Relaxed structures from a DFT study of the reaction N-H* + ZnEt2 → N-ZnEt* + C2H6 (first ligand exchange) on aminated monoclinic HfO2(001), with 3.8 bridging NH2 and 3.8 bridging OH per nm²

They can include metastable forms, forms that only their symmetry keeps from distorting, and reference structures, such as a clean host or a free molecule. Many lattices were held, and may come from another functional. Learned potentials proposed many of the starting structures, and made any amorphous part.

A slab (2 C, 28 H, 32 Hf, 8 N, 64 O and 1 Zn atoms), relaxed in r2SCAN+rVV10 with the first 40 atoms held:
135
Lattice="10.179 0 0 0 10.3684 0 0 0 30" pbc="T T F"
H 9.373 1.047 6
H 4.284 1.05 6.001
H 4.287 6.232 6
H 9.374 6.232 6.001
H 3.098 2.048 6.49
H 8.188 2.046 6.488
H 3.101 7.231 6.486
H 8.187 7.23 6.488
N 3.767 1.36 6.815
N 8.857 1.359 6.814
N 3.769 6.543 6.813
N 8.856 6.543 6.814
O 4.429 3.962 7.258
O 9.518 3.962 7.258
O 4.428 9.146 7.258
O 9.518 9.146 7.258
H 0.518 0.019 7.366
H 5.608 0.019 7.365
H 0.519 5.203 7.365
H 5.607 5.203 7.37
O 1.145 0.739 7.639
O 6.234 0.739 7.64
O 1.146 5.925 7.638
O 6.234 5.923 7.642
Hf 2.993 4.974 8.156
Hf 8.082 4.974 8.157
Hf 2.992 10.159 8.157
Hf 8.082 10.158 8.157
Hf 5.071 2.413 8.383
Hf 10.161 2.412 8.382
Hf 5.071 7.597 8.383
Hf 10.16 7.596 8.383
O 1.775 3.385 8.637
O 6.864 3.384 8.637
O 1.775 8.568 8.637
O 6.864 8.569 8.637
O 3.574 1.24 9.471
O 8.664 1.239 9.47
O 3.574 6.424 9.47
O 8.663 6.423 9.471
O 4.038 3.899 9.769
O 9.127 3.897 9.769
O 4.037 9.082 9.769
O 9.129 9.082 9.766
O 0.78 1.693 10.323
O 5.868 1.694 10.324
O 0.779 6.876 10.324
O 5.868 6.878 10.325
Hf 2.464 2.777 10.649
Hf 7.555 7.961 10.649
Hf 7.553 2.777 10.651
Hf 2.465 7.96 10.651
Hf 4.693 0.223 11.106
Hf 9.784 0.222 11.105
Hf 4.694 5.409 11.107
Hf 9.785 5.404 11.106
O 1.32 4.3 11.363
O 6.409 4.304 11.363
O 1.322 9.489 11.359
O 6.408 9.49 11.355
O 3.123 1.334 12.045
O 8.214 1.333 12.044
O 3.126 6.518 12.044
O 8.215 6.515 12.044
O 3.621 3.839 12.318
O 8.709 3.837 12.321
O 3.624 9.023 12.32
O 8.712 9.02 12.307
O 0.331 0.864 13.011
O 5.421 0.867 13.008
O 0.338 6.048 13.003
O 5.423 6.05 13.011
Hf 7.144 10.136 13.249
Hf 2.057 4.952 13.258
Hf 7.144 4.952 13.257
Hf 2.054 10.133 13.256
Hf 4.276 2.402 13.712
Hf 9.366 2.398 13.719
Hf 4.292 7.593 13.72
Hf 9.373 7.581 13.704
O 0.881 3.472 14.029
O 5.977 3.464 14.023
O 0.892 8.644 14.013
O 5.993 8.643 14.019
O 2.693 1.285 14.603
O 7.785 1.273 14.61
O 2.712 6.465 14.603
O 7.797 6.464 14.607
O 3.18 3.944 14.884
O 8.267 3.943 14.885
O 3.179 9.132 14.884
O 8.282 9.125 14.856
O 4.944 1.828 15.739
O 10.028 1.825 15.748
O 10.053 6.998 15.727
O 4.964 7.012 15.754
Hf 1.658 2.773 15.973
Hf 6.758 2.767 15.959
Hf 1.679 7.939 15.963
Hf 6.789 7.948 15.982
Hf 3.716 0.233 16.215
Hf 8.855 0.168 16.204
Hf 3.752 5.401 16.214
Hf 8.839 5.399 16.214
O 5.586 9.666 16.611
H 6.205 0.072 16.732
O 0.518 4.462 16.69
O 5.619 4.458 16.667
O 0.537 9.642 16.655
H 1.152 0.008 16.952
H 1.147 5.183 16.977
H 6.24 5.178 16.97
O 2.261 1.228 17.127
O 7.363 1.197 17.122
O 2.308 6.408 17.125
O 7.409 6.406 17.136
N 2.981 3.822 17.534
N 8.065 3.8 17.529
N 2.981 9.008 17.537
N 8.043 9.036 17.531
H 8.749 3.116 17.837
H 3.654 8.315 17.85
H 3.645 3.124 17.856
H 8.662 8.322 17.901
H 2.465 4.126 18.354
H 7.559 4.1 18.355
H 2.455 9.292 18.357
Zn 7.067 10.021 18.793
H 4.274 0.988 18.909
H 5.521 2.248 18.949
C 5.01 1.489 19.554
C 6.001 0.492 20.161
H 4.425 2.021 20.315
H 5.466 10.104 20.746
H 6.663 1.007 20.867

A slab (2 C, 28 H, 32 Hf, 8 N, 64 O and 1 Zn atoms), relaxed in r2SCAN+rVV10 with the first 40 atoms held:
135
Lattice="10.179 0 0 0 10.3684 0 0 0 30" pbc="T T F"
H 9.373 1.047 6
H 4.284 1.05 6.001
H 4.287 6.232 6
H 9.374 6.232 6.001
H 3.098 2.048 6.49
H 8.188 2.046 6.488
H 3.101 7.231 6.486
H 8.187 7.23 6.488
N 3.767 1.36 6.815
N 8.857 1.359 6.814
N 3.769 6.543 6.813
N 8.856 6.543 6.814
O 4.429 3.962 7.258
O 9.518 3.962 7.258
O 4.428 9.146 7.258
O 9.518 9.146 7.258
H 0.518 0.019 7.366
H 5.608 0.019 7.365
H 0.519 5.203 7.365
H 5.607 5.203 7.37
O 1.145 0.739 7.639
O 6.234 0.739 7.64
O 1.146 5.925 7.638
O 6.234 5.923 7.642
Hf 2.993 4.974 8.156
Hf 8.082 4.974 8.157
Hf 2.992 10.159 8.157
Hf 8.082 10.158 8.157
Hf 5.071 2.413 8.383
Hf 10.161 2.412 8.382
Hf 5.071 7.597 8.383
Hf 10.16 7.596 8.383
O 1.775 3.385 8.637
O 6.864 3.384 8.637
O 1.775 8.568 8.637
O 6.864 8.569 8.637
O 3.574 1.24 9.471
O 8.664 1.239 9.47
O 3.574 6.424 9.47
O 8.663 6.423 9.471
O 4.038 3.899 9.769
O 9.127 3.897 9.769
O 4.037 9.082 9.769
O 9.129 9.082 9.766
O 0.78 1.693 10.323
O 5.868 1.694 10.325
O 0.779 6.876 10.324
O 5.868 6.878 10.325
Hf 2.465 2.777 10.649
Hf 7.555 7.961 10.649
Hf 7.553 2.777 10.651
Hf 2.465 7.96 10.651
Hf 4.693 0.223 11.106
Hf 9.785 0.222 11.105
Hf 4.694 5.408 11.107
Hf 9.785 5.404 11.106
O 1.32 4.3 11.362
O 6.408 4.303 11.363
O 1.322 9.489 11.359
O 6.408 9.489 11.356
O 3.123 1.334 12.045
O 8.215 1.333 12.044
O 3.126 6.517 12.044
O 8.215 6.515 12.044
O 3.621 3.838 12.319
O 8.709 3.837 12.321
O 3.624 9.022 12.32
O 8.712 9.02 12.307
O 0.331 0.864 13.011
O 5.421 0.867 13.008
O 0.338 6.047 13.004
O 5.424 6.05 13.011
Hf 7.144 10.135 13.249
Hf 2.058 4.951 13.258
Hf 7.144 4.952 13.257
Hf 2.055 10.133 13.256
Hf 4.276 2.402 13.713
Hf 9.367 2.398 13.719
Hf 4.292 7.592 13.721
Hf 9.373 7.581 13.704
O 0.882 3.471 14.028
O 5.978 3.463 14.023
O 0.893 8.643 14.013
O 5.993 8.643 14.019
O 2.693 1.284 14.603
O 7.786 1.273 14.609
O 2.712 6.464 14.603
O 7.797 6.463 14.606
O 3.18 3.943 14.884
O 8.267 3.942 14.885
O 3.18 9.131 14.884
O 8.281 9.124 14.856
O 4.945 1.827 15.74
O 10.029 1.824 15.747
O 10.053 6.997 15.727
O 4.963 7.012 15.755
Hf 1.658 2.772 15.973
Hf 6.759 2.766 15.959
Hf 1.68 7.938 15.963
Hf 6.789 7.948 15.983
Hf 3.716 0.232 16.216
Hf 8.855 0.168 16.203
Hf 3.752 5.401 16.214
Hf 8.839 5.399 16.214
O 5.586 9.665 16.613
H 6.206 0.069 16.738
O 0.518 4.461 16.688
O 5.619 4.457 16.666
O 0.537 9.641 16.655
H 1.152 0.006 16.953
H 1.146 5.182 16.976
H 6.24 5.177 16.97
O 2.263 1.228 17.128
O 7.365 1.197 17.122
O 2.308 6.407 17.125
O 7.408 6.406 17.136
N 2.981 3.821 17.535
N 8.065 3.8 17.528
N 2.981 9.007 17.538
N 8.044 9.035 17.531
H 8.749 3.117 17.838
H 3.654 8.314 17.849
H 3.643 3.122 17.855
H 8.665 8.321 17.898
H 2.465 4.125 18.354
H 7.556 4.099 18.354
H 2.455 9.29 18.358
Zn 7.082 10.02 18.802
H 5.462 2.188 18.887
H 4.249 0.899 18.989
C 5.002 1.456 19.562
C 6.05 0.524 20.176
H 4.445 2.024 20.319
H 6.732 1.099 20.814
H 5.569 10.158 20.831

A slab (2 C, 28 H, 32 Hf, 8 N, 64 O and 1 Zn atoms), relaxed in r2SCAN+rVV10 with the first 40 atoms held:
135
Lattice="10.179 0 0 0 10.3684 0 0 0 30" pbc="T T F"
H 4.284 1.05 6.001
H 9.374 1.047 6
H 4.287 6.232 6
H 9.374 6.232 6.001
H 3.098 2.048 6.49
H 8.188 2.046 6.488
H 3.101 7.232 6.486
H 8.187 7.23 6.488
N 3.767 1.36 6.815
N 8.857 1.359 6.814
N 3.769 6.544 6.813
N 8.856 6.543 6.814
O 4.429 3.962 7.258
O 9.518 3.962 7.258
O 4.428 9.146 7.258
O 9.518 9.146 7.258
H 0.518 0.019 7.366
H 5.608 0.019 7.366
H 0.519 5.203 7.366
H 5.607 5.203 7.37
O 1.145 0.739 7.639
O 6.234 0.739 7.64
O 1.146 5.924 7.638
O 6.234 5.924 7.642
Hf 2.993 4.974 8.156
Hf 8.082 4.974 8.157
Hf 2.992 10.158 8.157
Hf 8.082 10.158 8.157
Hf 5.071 2.412 8.382
Hf 10.161 2.412 8.382
Hf 5.071 7.597 8.382
Hf 10.16 7.596 8.382
O 1.775 3.385 8.637
O 6.864 3.384 8.637
O 1.775 8.568 8.637
O 6.864 8.569 8.637
O 3.574 1.24 9.471
O 8.664 1.239 9.47
O 3.574 6.424 9.47
O 8.663 6.423 9.471
O 4.038 3.899 9.769
O 9.127 3.896 9.769
O 4.037 9.082 9.769
O 9.129 9.082 9.766
O 0.779 1.693 10.323
O 5.867 1.694 10.324
O 0.779 6.876 10.323
O 5.868 6.879 10.325
Hf 2.464 2.777 10.649
Hf 7.555 7.961 10.649
Hf 7.553 2.777 10.651
Hf 2.465 7.96 10.651
Hf 4.692 0.223 11.106
Hf 9.784 0.222 11.105
Hf 4.694 5.409 11.107
Hf 9.785 5.404 11.106
O 1.319 4.3 11.363
O 6.408 4.303 11.363
O 1.321 9.489 11.359
O 6.408 9.49 11.355
O 3.123 1.335 12.045
O 8.214 1.334 12.044
O 3.126 6.518 12.044
O 8.214 6.516 12.044
O 3.621 3.839 12.319
O 8.71 3.838 12.321
O 3.624 9.023 12.32
O 8.712 9.021 12.307
O 0.331 0.866 13.01
O 5.42 0.867 13.009
O 0.338 6.049 13.003
O 5.423 6.049 13.011
Hf 7.143 10.136 13.249
Hf 2.057 4.952 13.258
Hf 7.145 4.953 13.258
Hf 2.054 10.134 13.255
Hf 4.276 2.403 13.713
Hf 9.367 2.398 13.719
Hf 4.292 7.593 13.72
Hf 9.373 7.582 13.704
O 0.881 3.473 14.029
O 5.978 3.464 14.023
O 0.892 8.645 14.013
O 5.994 8.643 14.017
O 2.693 1.285 14.603
O 7.786 1.274 14.61
O 2.712 6.465 14.603
O 7.797 6.464 14.607
O 3.18 3.945 14.884
O 8.267 3.943 14.885
O 3.179 9.132 14.883
O 8.281 9.125 14.857
O 4.944 1.83 15.74
O 10.029 1.824 15.747
O 10.053 6.998 15.726
O 4.963 7.015 15.754
Hf 1.658 2.774 15.974
Hf 6.759 2.769 15.959
Hf 1.68 7.94 15.964
Hf 6.788 7.95 15.982
Hf 3.715 0.235 16.213
Hf 8.855 0.169 16.203
Hf 3.752 5.402 16.214
Hf 8.839 5.401 16.214
O 5.586 9.669 16.605
H 6.204 0.073 16.732
O 0.517 4.462 16.69
O 5.62 4.461 16.665
O 0.537 9.642 16.656
H 1.152 0.007 16.955
H 1.147 5.183 16.977
H 6.241 5.181 16.968
O 2.263 1.23 17.128
O 7.365 1.2 17.122
O 2.308 6.409 17.126
O 7.408 6.409 17.135
N 2.982 3.823 17.535
N 8.064 3.803 17.53
N 2.983 9.009 17.536
N 8.04 9.039 17.532
H 8.747 3.12 17.841
H 3.657 8.317 17.846
H 3.647 3.124 17.853
H 8.655 8.323 17.906
H 2.469 4.124 18.357
H 7.554 4.103 18.354
H 2.459 9.292 18.359
Zn 7.079 10.037 18.798
H 5.517 2.249 18.926
H 4.272 0.989 18.974
C 5.031 1.509 19.574
C 6.047 0.534 20.175
H 4.477 2.067 20.34
H 6.732 1.073 20.84
H 5.538 10.163 20.802

A slab (2 C, 28 H, 32 Hf, 8 N, 64 O and 1 Zn atoms), relaxed in r2SCAN+rVV10 with the first 40 atoms held:
135
Lattice="10.179 0 0 0 10.3684 0 0 0 30" pbc="T T F"
H 4.284 1.05 6.001
H 9.374 1.047 6
H 4.287 6.232 6
H 9.374 6.232 6.001
H 3.098 2.048 6.49
H 8.188 2.046 6.488
H 3.101 7.232 6.486
H 8.187 7.23 6.488
N 3.767 1.36 6.815
N 8.857 1.359 6.814
N 3.769 6.544 6.813
N 8.856 6.543 6.815
O 4.429 3.962 7.258
O 9.518 3.962 7.258
O 4.428 9.146 7.258
O 9.518 9.146 7.258
H 0.518 0.019 7.366
H 5.608 0.019 7.366
H 0.519 5.203 7.366
H 5.607 5.203 7.37
O 1.145 0.739 7.639
O 6.235 0.739 7.64
O 1.146 5.925 7.638
O 6.234 5.924 7.642
Hf 2.993 4.974 8.156
Hf 8.082 4.974 8.157
Hf 2.992 10.159 8.157
Hf 8.083 10.158 8.157
Hf 5.071 2.413 8.383
Hf 10.161 2.412 8.382
Hf 5.071 7.597 8.383
Hf 10.16 7.597 8.383
O 1.775 3.385 8.637
O 6.864 3.384 8.637
O 1.775 8.568 8.637
O 6.864 8.569 8.637
O 3.574 1.24 9.471
O 8.664 1.239 9.471
O 3.574 6.424 9.47
O 8.663 6.423 9.471
O 4.038 3.898 9.768
O 9.127 3.898 9.769
O 4.037 9.082 9.769
O 9.127 9.081 9.768
O 0.779 1.694 10.324
O 5.869 1.693 10.324
O 0.777 6.878 10.327
O 5.868 6.878 10.323
Hf 2.464 2.777 10.65
Hf 2.465 7.96 10.649
Hf 7.553 7.961 10.65
Hf 7.554 2.778 10.651
Hf 4.694 0.224 11.105
Hf 9.785 0.222 11.104
Hf 4.694 5.408 11.106
Hf 9.783 5.406 11.108
O 1.322 4.308 11.357
O 6.41 4.306 11.359
O 1.321 9.487 11.358
O 6.408 9.487 11.362
O 3.124 1.333 12.043
O 8.216 1.333 12.044
O 3.127 6.519 12.043
O 8.214 6.52 12.047
O 3.622 3.84 12.316
O 8.71 3.837 12.32
O 3.624 9.022 12.319
O 8.711 9.023 12.317
O 0.333 0.859 13.007
O 5.424 0.87 13.006
O 0.33 6.046 13.017
O 5.428 6.056 13.007
Hf 2.056 4.951 13.256
Hf 7.146 4.952 13.257
Hf 2.054 10.131 13.254
Hf 7.146 10.14 13.255
Hf 4.281 2.405 13.711
Hf 9.371 2.392 13.716
Hf 4.287 7.589 13.716
Hf 9.366 7.587 13.713
O 0.894 3.455 14.008
O 5.977 3.471 14.019
O 0.891 8.641 14.018
O 5.985 8.654 14.03
O 2.698 1.28 14.598
O 7.788 1.272 14.606
O 2.712 6.465 14.599
O 7.795 6.454 14.616
O 3.184 3.945 14.879
O 8.276 3.932 14.879
O 3.18 9.127 14.883
O 8.281 9.123 14.88
O 4.941 1.839 15.739
O 10.039 1.826 15.742
O 4.967 7.011 15.754
O 10.039 7.017 15.754
Hf 1.672 2.76 15.961
Hf 6.76 2.767 15.969
Hf 1.679 7.95 15.967
Hf 6.769 7.985 15.975
Hf 3.728 0.23 16.207
Hf 8.822 0.201 16.232
Hf 3.751 5.402 16.209
Hf 8.859 5.377 16.198
O 0.54 4.465 16.629
O 5.578 9.666 16.639
O 5.617 4.464 16.682
O 0.524 9.643 16.667
H 6.204 0.012 16.936
H 1.154 5.188 16.944
H 6.234 5.171 17
H 1.141 10.367 16.97
O 2.293 1.234 17.132
O 7.387 1.259 17.126
O 2.31 6.41 17.115
O 7.445 6.432 17.156
N 2.974 3.83 17.536
N 8.082 3.833 17.536
N 2.97 9.012 17.535
N 7.999 9.053 17.533
H 8.736 3.123 17.848
H 3.631 3.131 17.865
H 3.648 8.326 17.851
H 7.44 9.524 18.241
H 2.451 4.141 18.348
H 7.578 4.141 18.36
Zn 8.895 7.633 18.361
H 2.45 9.307 18.355
H 10.163 5.521 19.015
H 1.751 7.233 19.431
C 9.903 6.458 19.525
C 0.972 7.059 20.177
H 9.174 6.166 20.295
H 0.759 8.012 20.67
H 1.396 6.391 20.938

A slab (2 C, 28 H, 32 Hf, 8 N, 64 O and 1 Zn atoms), relaxed in r2SCAN+rVV10 with the first 40 atoms held:
135
Lattice="10.179 0 0 0 10.3684 0 0 0 30" pbc="T T F"
H 4.284 1.05 6.001
H 9.374 1.047 6
H 4.287 6.232 6
H 9.374 6.232 6.001
H 3.098 2.048 6.49
H 8.188 2.046 6.488
H 3.101 7.232 6.486
H 8.187 7.23 6.488
N 3.767 1.36 6.815
N 8.857 1.359 6.814
N 3.769 6.544 6.813
N 8.856 6.543 6.814
O 4.429 3.962 7.258
O 9.518 3.962 7.258
O 4.428 9.146 7.258
O 9.518 9.146 7.258
H 0.518 0.019 7.366
H 5.608 0.019 7.366
H 0.519 5.203 7.366
H 5.607 5.203 7.37
O 1.145 0.739 7.639
O 6.234 0.739 7.64
O 1.146 5.924 7.638
O 6.234 5.924 7.642
Hf 2.993 4.974 8.156
Hf 8.082 4.974 8.157
Hf 2.992 10.158 8.157
Hf 8.082 10.158 8.157
Hf 5.071 2.412 8.382
Hf 10.161 2.412 8.382
Hf 5.071 7.597 8.382
Hf 10.16 7.596 8.382
O 1.775 3.385 8.637
O 6.864 3.384 8.637
O 1.775 8.568 8.637
O 6.864 8.569 8.637
O 3.574 1.24 9.471
O 8.664 1.239 9.47
O 3.574 6.424 9.47
O 8.663 6.423 9.471
O 4.037 3.899 9.769
O 9.127 3.896 9.769
O 4.037 9.082 9.768
O 9.129 9.082 9.766
O 0.779 1.692 10.323
O 5.867 1.696 10.326
O 0.779 6.875 10.323
O 5.867 6.879 10.327
Hf 2.464 2.777 10.649
Hf 7.554 7.962 10.649
Hf 7.553 2.777 10.651
Hf 2.465 7.959 10.65
Hf 4.693 0.223 11.106
Hf 9.783 0.222 11.105
Hf 4.694 5.408 11.107
Hf 9.785 5.404 11.105
O 1.319 4.299 11.364
O 6.41 4.305 11.36
O 1.32 9.487 11.359
O 6.411 9.493 11.352
O 3.123 1.334 12.045
O 8.213 1.333 12.045
O 3.125 6.517 12.044
O 8.214 6.515 12.044
O 3.62 3.838 12.318
O 8.71 3.835 12.321
O 3.623 9.022 12.317
O 8.711 9.02 12.307
O 0.332 0.867 13.009
O 5.417 0.862 13.013
O 0.338 6.05 13.003
O 5.42 6.044 13.013
Hf 7.144 10.136 13.25
Hf 2.056 4.951 13.258
Hf 7.145 4.952 13.256
Hf 2.053 10.132 13.253
Hf 4.275 2.403 13.712
Hf 9.366 2.396 13.721
Hf 4.292 7.592 13.717
Hf 9.373 7.582 13.704
O 0.881 3.47 14.031
O 5.978 3.462 14.019
O 0.89 8.646 14.015
O 5.998 8.634 14.006
O 2.688 1.285 14.602
O 7.785 1.273 14.613
O 2.71 6.465 14.603
O 7.797 6.464 14.606
O 3.179 3.944 14.884
O 8.268 3.944 14.884
O 3.176 9.129 14.877
O 8.283 9.127 14.859
O 4.938 1.836 15.743
O 10.052 6.998 15.726
O 10.03 1.821 15.753
O 4.96 7.018 15.754
Hf 1.658 2.772 15.976
Hf 6.756 2.773 15.957
Hf 1.678 7.941 15.964
Hf 6.791 7.945 15.976
Hf 3.712 0.234 16.204
Hf 8.846 0.169 16.215
Hf 3.751 5.404 16.211
Hf 8.841 5.399 16.215
O 5.588 9.675 16.572
H 6.202 0.086 16.689
O 0.52 4.462 16.69
O 5.62 4.465 16.66
O 0.53 9.639 16.667
H 1.148 5.184 16.978
H 6.242 5.184 16.965
H 1.145 10.367 16.97
O 2.276 1.234 17.134
O 7.35 1.205 17.121
O 2.306 6.408 17.124
O 7.409 6.407 17.134
N 2.986 3.826 17.536
N 8.065 3.804 17.527
N 2.99 9.009 17.529
N 8.017 9.043 17.536
H 8.745 3.117 17.837
H 3.664 8.312 17.83
H 3.65 3.126 17.85
H 8.628 8.335 17.93
H 2.474 4.128 18.359
H 7.552 4.097 18.352
H 2.482 9.297 18.36
Zn 6.957 10.005 18.758
H 5.014 0.94 19.524
C 5.782 0.387 20.088
H 4.549 8.991 20.49
H 6.326 1.149 20.659
C 5.11 9.758 21.035
H 5.845 9.233 21.652
H 4.404 10.247 21.719
